At the SevenNet-l3i5 (machine-learned potential) level, Ti2AlC MAX phase (-1.5% (0001) biaxial strain) shows an E_strained − E_unstrained of 6.224 meV atom⁻¹ and a ⟨σ∥⟩ (tension positive) of -4.894 GPa.

At the PET-OMAD-S+D3(BJ) (machine-learned potential) level, Al1 In1 N2 [R3m] (-1.5% (0001) biaxial strain) shows an E_strained − E_unstrained of 6.047 meV atom⁻¹ and a ⟨σ∥⟩ (tension positive) of -5.221 GPa.

At the EAM (force field) level, omega-titanium (under +2.25% shear between [11-20] and [0001]) shows an E_strained − E_unstrained of 0.432 meV atom⁻¹ and a shear component of the stress tensor of 0.339 GPa.

According to r2SCAN meta-GGA, lithium fluoride (+0.5% axial strain in the [001] direction) has an E_strained − E_unstrained of 0.023 meV atom⁻¹ and a uniaxial tensile stress (negative in compression) of 0.608 GPa.

At the SevenNet-0 (machine-learned potential) level, B1 magnesium sulfide (+1.5% axial strain in the [110] direction) shows an E_strained − E_unstrained of 1.134 meV atom⁻¹ and a uniaxial tensile stress (negative in compression) of 1.354 GPa.

According to DFT (PBEsol), half-Heusler ScNiSb (under biaxial strain of +1% in the (111) plane, other dimensions fixed) has an E_strained − E_unstrained of 2.912 meV atom⁻¹ and a ⟨σ∥⟩ (tension positive) of 2.625 GPa.

According to MACE-MPA-0 (machine-learned potential), silver (under +3% shear between [001] and [110]) has an E_strained − E_unstrained of 2.072 meV atom⁻¹ and a shear component of the stress tensor of 1.228 GPa.

According to PET-OMat-S+D3(BJ) (machine-learned potential), rock-salt barium sulfide (under biaxial strain of +2.4% in the (001) plane, other dimensions fixed) has an E_strained − E_unstrained of 12.41 meV atom⁻¹ and a ⟨σ∥⟩ (tension positive) of 2.375 GPa.